DFT results

Calculations on Sn2Si7C in P1 (+1.2% biaxial strain in the (001) plane) with DFT (PBEsol) (remark: doubtful: it relaxed to a cell whose proportions differ from the given one's by over 8%) yield an energy relative to the unstrained structure of 2.890 meV atom⁻¹ and a mean in-plane stress σ∥ (positive = tensile) of 1.973 GPa.

With GFN1-xTB (tight binding), we obtain for C3Ti4 in R3m, no. 160 (uniaxial strain ε = -2% along [0001]) an energy relative to the unstrained structure of 4.127 meV atom⁻¹ and a σ_uniaxial (tensile > 0) of -6.002 GPa.